Calculated properties

TiAs(0001) surface in #194 (terminated by half a layer of As, with Ti beneath) was studied in r2SCAN meta-GGA, where its work function equals 5.1 eV.
The (130) surface of YTa2N4 in Cmcm (ending in YN over 2 N) was studied in r2SCAN meta-GGA, where its work function equals 2.4 eV.